DFT results

gaseous Mo(OAc)3⁻, quintet, anion of: tris(acetato)molybdenum by B2GP-PLYP-D3(BJ)//ωB97X-D3(BJ) → triplet–quintet electronic energy gap, E(triplet) − E(quintet) 0.59 eV
gaseous WCl2Br⁻, quintet, anion of: bromodichlorotungsten by ωB97M-V//ωB97X-D3(BJ) (remark: the triplet is spin-contaminated, so the true gap may differ much) → triplet–quintet electronic energy gap, E(triplet) − E(quintet) 0.50 eV
gaseous Mo(allyl)⁻, quintet, anion of: (allyl)molybdenum by ωB97M-V//ωB97X-D3(BJ) (remark: the triplet is spin-contaminated, so the true gap may differ much; a ground state's spin is unsure) → triplet–quintet electronic energy gap, E(triplet) − E(quintet) 0.04 eV
gaseous Nb(OMe), name: methoxoniobium by r2SCAN-D4//ωB97X-D3(BJ) (remark: the triplet is spin-contaminated, so the true gap may differ much) → triplet–quintet electronic energy gap, E(triplet) − E(quintet) 0.67 eV
gaseous Co(acac)2⁺, quintet, cation of: bis(acetylacetonato)cobalt by B2GP-PLYP-D3(BJ)//ωB97X-D3(BJ) (remark: the triplet is spin-contaminated, so the true gap may differ much) → triplet–quintet electronic energy gap, E(triplet) − E(quintet) 0.21 eV
gaseous MoSF⁻, quintet, anion of: fluorosulfidomolybdenum by B2GP-PLYP-D3(BJ)//ωB97X-D3(BJ) (remark: a ground state's spin is unsure) → triplet–quintet electronic energy gap, E(triplet) − E(quintet) 0.02 eV
gaseous Ru(OH)2, name: dihydroxoruthenium by B2GP-PLYP-D3(BJ)//ωB97X-D3(BJ) → triplet–quintet electronic energy gap, E(triplet) − E(quintet) 0.68 eV
gaseous RuH⁺, quintet, cation of: ruthenium monohydride by B2GP-PLYP-D3(BJ)//ωB97X-D3(BJ) (remark: a ground state's spin is unsure) → triplet–quintet electronic energy gap, E(triplet) − E(quintet) 0.05 eV
gaseous Mo(EtCp)H2⁻, quintet, anion of: (ethylcyclopentadienyl)dihydridomolybdenum by PBE0-D3(BJ)//ωB97X-D3(BJ) (remark: a ground state's spin is unsure) → triplet–quintet electronic energy gap, E(triplet) − E(quintet) 0.17 eV
gaseous CoCl2(py)⁺, quintet, cation of: dichloro(pyridine)cobalt by r2SCAN-D4//ωB97X-D3(BJ) (remark: the triplet is spin-contaminated, so the true gap may differ much) → triplet–quintet electronic energy gap, E(triplet) − E(quintet) 1.09 eV
gaseous MoMe(CO)⁻, quintet, anion of: carbonyl(methyl)molybdenum by PBE0-D3(BJ)//ωB97X-D3(BJ) (remark: a ground state's spin is unsure) → triplet–quintet electronic energy gap, E(triplet) − E(quintet) 0.10 eV
gaseous Co(NMe2)2⁺, quintet, cation of: bis(dimethylamido)cobalt by r2SCAN-D4//ωB97X-D3(BJ) (remark: the triplet is spin-contaminated, so the true gap may differ much; a ground state's spin is unsure) → triplet–quintet electronic energy gap, E(triplet) − E(quintet) 0.10 eV
gaseous RuOI⁻, quintet, anion of: iodooxoruthenium by B2GP-PLYP-D3(BJ)//ωB97X-D3(BJ) → triplet–quintet electronic energy gap, E(triplet) − E(quintet) 0.35 eV
gaseous FeCp⁻, quintet, anion of: (cyclopentadienyl)iron by r2SCAN-D4//ωB97X-D3(BJ) (remark: the triplet is spin-contaminated, so the true gap may differ much) → triplet–quintet electronic energy gap, E(triplet) − E(quintet) 0.59 eV
gaseous ReCl3, name: rhenium trichloride by r2SCAN-D4//ωB97X-D3(BJ) → triplet–quintet electronic energy gap, E(triplet) − E(quintet) 0.18 eV
gaseous Co(NH2)2⁺, quintet, cation of: diamidocobalt by ωB97M-V//ωB97X-D3(BJ) (remark: the triplet is spin-contaminated, so the true gap may differ much) → triplet–quintet electronic energy gap, E(triplet) − E(quintet) 0.18 eV
gaseous NiF3⁺, quintet, cation of: nickel trifluoride by r2SCAN-D4//ωB97X-D3(BJ) (remark: the triplet is spin-contaminated, so the true gap may differ much; a ground state's spin is unsure) → triplet–quintet electronic energy gap, E(triplet) − E(quintet) 0.10 eV
gaseous WCl2, name: tungsten dichloride by B2GP-PLYP-D3(BJ)//ωB97X-D3(BJ) (remark: a ground state's spin is unsure) → triplet–quintet electronic energy gap, E(triplet) − E(quintet) 0.14 eV
gaseous Mo(PMe3)2, name: bis(trimethylphosphine)molybdenum by PBE0-D3(BJ)//ωB97X-D3(BJ) → triplet–quintet electronic energy gap, E(triplet) − E(quintet) 0.20 eV
gaseous CoOI2⁻, quintet, anion of: diiodooxocobalt by ωB97M-V//ωB97X-D3(BJ) (remark: the triplet is spin-contaminated, so the true gap may differ much) → triplet–quintet electronic energy gap, E(triplet) − E(quintet) 0.52 eV
gaseous OsI3⁻, quintet, anion of: osmium triiodide by r2SCAN-D4//ωB97X-D3(BJ) → triplet–quintet electronic energy gap, E(triplet) − E(quintet) 0.52 eV
gaseous CoO(OH), name: hydroxooxocobalt by PBE0-D3(BJ)//ωB97X-D3(BJ) (remark: the triplet is spin-contaminated, so the true gap may differ much) → triplet–quintet electronic energy gap, E(triplet) − E(quintet) 0.57 eV
gaseous RuF⁻, quintet, anion of: ruthenium monofluoride by B2GP-PLYP-D3(BJ)//ωB97X-D3(BJ) (remark: the triplet is spin-contaminated, so the true gap may differ much) → triplet–quintet electronic energy gap, E(triplet) − E(quintet) 0.47 eV
gaseous W(NO)⁺, quintet, cation of: nitrosyltungsten by B2GP-PLYP-D3(BJ)//ωB97X-D3(BJ) (remark: the triplet is spin-contaminated, so the true gap may differ much; a ground state's spin is unsure; spin-contaminated) → triplet–quintet electronic energy gap, E(triplet) − E(quintet) 0.03 eV
gaseous MoCl(OEt), name: chloro(ethoxo)molybdenum by B2GP-PLYP-D3(BJ)//ωB97X-D3(BJ) → triplet–quintet electronic energy gap, E(triplet) − E(quintet) 0.51 eV
gaseous CoCl2(tmeda)⁺, quintet, cation of: dichloro(tetramethylethylenediamine)cobalt by PBE0-D3(BJ)//ωB97X-D3(BJ) → triplet–quintet electronic energy gap, E(triplet) − E(quintet) 0.45 eV
gaseous RuH2F⁺, quintet, rearranged, cation of: fluorodihydridoruthenium by PBE0-D3(BJ)//ωB97X-D3(BJ) → triplet–quintet electronic energy gap, E(triplet) − E(quintet) 0.26 eV
gaseous Mo(O)H⁻, quintet, anion of: hydridooxomolybdenum by ωB97M-V//ωB97X-D3(BJ) (remark: a ground state's spin is unsure) → triplet–quintet electronic energy gap, E(triplet) − E(quintet) 0.08 eV
gaseous MoCl2(NMe2)⁻, quintet, anion of: dichloro(dimethylamido)molybdenum by r2SCAN-D4//ωB97X-D3(BJ) → triplet–quintet electronic energy gap, E(triplet) − E(quintet) 0.38 eV
gaseous CoCl2(NH2), name: amidodichlorocobalt by ωB97M-V//ωB97X-D3(BJ) (remark: the triplet is spin-contaminated, so the true gap may differ much) → triplet–quintet electronic energy gap, E(triplet) − E(quintet) 0.24 eV